Simulation summary

[PET-OMat-S (machine-learned potential)] Ca₆ZrSe₈ (Fm-3m), under biaxial strain of -1.2% in the (111) plane: E_strained − E_unstrained = 2.032 meV/atom, direction-averaged in-plane stress σ_ip (positive for tension) = -0.998 GPa
[GAM] CuAlS₂ (P6₃/mmc), under uniaxial strain of +1.2% in the [11-20] direction: E_strained − E_unstrained = 0.595 meV/atom, tension-positive uniaxial stress = 0.970 GPa
[PBEsol] Al₃As₂Sb (I-4m2), under biaxial strain of -1.5% in the (001) plane: E_strained − E_unstrained = 3.531 meV/atom, direction-averaged in-plane stress σ_ip (positive for tension) = -1.529 GPa
[r²SCAN] scheelite SrWO₄ (I4₁/a), under uniaxial strain of -1.5% in the [110] direction: E_strained − E_unstrained = 1.150 meV/atom, tension-positive uniaxial stress = -1.672 GPa
[r²SCAN+D3(BJ)-ATM] ZrGe2O6 (P-31m), +6.75% shear strain between [11-20] and [0001]: E_strained − E_unstrained = 22.89 meV/atom, shearing stress (τ) = 10.48 GPa
[PET-OMat-S (machine-learned potential)] Ti₄ZnCoN₂ (Amm2), under biaxial strain of +2.4% in the (010) plane: E_strained − E_unstrained = 14.30 meV/atom, direction-averaged in-plane stress σ_ip (positive for tension) = 7.639 GPa
[PET-OMAD-S (machine-learned potential)] Ni₂Ga₂Al (P-3m1), under biaxial strain of -0.5% in the (0001) plane: E_strained − E_unstrained = 0.565 meV/atom, direction-averaged in-plane stress σ_ip (positive for tension) = -1.348 GPa
[PBEsol+D3(BJ)] Ag₂CdGeS₄ (I-4), +2.25% equibiaxial strain in (001), other strain components zero: E_strained − E_unstrained = 9.571 meV/atom, direction-averaged in-plane stress σ_ip (positive for tension) = 3.052 GPa